- Zr2NiCu (P21/m, no. 11), (010) slab, film thickness 6.2 Å: DFT (PBEsol) surface energy per unit area 2.03 J/m²
- Sr4IrAu (P4/mmm), (101) surface, 12.7 Å film: DFT (PBEsol) surface energy per unit area 0.47 J/m²
- Cu2GeSeTe2 (Imm2), (100) surface, 6.4 Å film: DFT (PBEsol) surface energy per unit area 0.42 J/m²
- LaZnAl (Pnma, no. 62), (100) slab, film thickness 11.5 Å: DFT (r2SCAN) surface energy per unit area 1.27 J/m²
- Y3CoTe (P21/m), (010) surface, 5.8 Å film: DFT (r2SCAN) (remark: doubtful: it includes the strain energy of another functional's geometry) surface energy per unit area 1.02 J/m²
- LaPtAuSi2 (P4/nmm, no. 129), (100) slab, film thickness 10.8 Å: DFT (PBEsol) surface energy per unit area 1.45 J/m²
- Au5Cu2 (C2/c, no. 15), (001) slab, film thickness 10.8 Å: DFT (PBEsol) (remark: doubtful: the cells may differ in a second way, such as a distortion that only some of them made, so their differences needn't come from the stated change) surface energy per unit area 1.21 J/m²
- PtPd2Al (I4/mcm, no. 140), (101) slab, film thickness 6.7 Å: EAM (force field) (remark: doubtful) surface energy per unit area 1.58 J/m²
- FeCoPt2 (Pmmm, no. 47), (110) slab, film thickness 4.3 Å: PET-OMat-S (machine-learned potential) surface energy per unit area 1.64 J/m²
- rock-salt strontium sulfide (Fm-3m, no. 225), (110) slab, film thickness 10.6 Å: rVV10 (remark: doubtful: it includes the strain energy of another functional's geometry) surface energy per unit area 1.03 J/m²
- CoCuAl2 (Fm-3m, no. 225), (110) slab, film thickness 6.1 Å: EAM (force field) surface energy per unit area 1.30 J/m²
- LaAuSn (P63mc, no. 186), (11-20) slab, film thickness 9.5 Å: SevenNet-l3i5 (machine-learned potential) surface energy per unit area 0.75 J/m²
- TiVO4 (Pmma), (100) surface, 5.7 Å film: SevenNet-0 (machine-learned potential) surface energy per unit area 0.56 J/m²
- Th2N2Se (P-3m1, no. 164), (11-20) slab, film thickness 6.0 Å: MACE-MPA-0 (machine-learned potential) surface energy per unit area 1.13 J/m²
- hafnium indium carbide (Hf2InC) (R3m, no. 160), (11-20) slab, film thickness 8.2 Å: vdW-DF (remark: doubtful: it includes the strain energy of another functional's geometry) surface energy per unit area 2.12 J/m²
- ordered Cd0.4Hg0.6Te (Imm2, no. 44), (100) slab, film thickness 6.9 Å: DFT (PBEsol) surface energy per unit area 0.23 J/m²
- IrPtTe6 (R-3, no. 148), (11-20) slab, film thickness 13.1 Å: DFT (r2SCAN) surface energy per unit area 0.49 J/m²
- Sc5RhIn4 (P4/mmm, no. 123), (101) slab, film thickness 12.5 Å: DFT (LDA) (remark: doubtful: it includes the strain energy of another functional's geometry) surface energy per unit area 1.64 J/m²
- Ba3Ni2O6 (I4/mmm, no. 139), (101) slab, film thickness 11.4 Å: DFT (PBEsol) (remark: doubtful) surface energy per unit area 0.72 J/m²
- CaMnF6 (Fm-3m), (001) surface, 12.1 Å film: DFT (PBEsol) surface energy per unit area 0.28 J/m²
- Sc5Ru4Rh (P4/mmm, no. 123), (110) slab, film thickness 9.0 Å: DFT (PBEsol) surface energy per unit area 2.06 J/m²
- LaY4Ag (P4/mmm, no. 123), (110) slab, film thickness 10.1 Å: MACE-MPA-0 (machine-learned potential) surface energy per unit area 0.78 J/m²
- Cr (Pm-3n), (001) surface, 8.4 Å film: DFT (PBEsol) surface energy per unit area 3.83 J/m² [observed: Cr (bcc, Im-3m): mean surface energy = 2.2 J/m²]
- Sc4GaC2Bi (P-6m2, no. 187), (11-20) slab, film thickness 8.4 Å: DFT (r2SCAN) surface energy per unit area 1.34 J/m²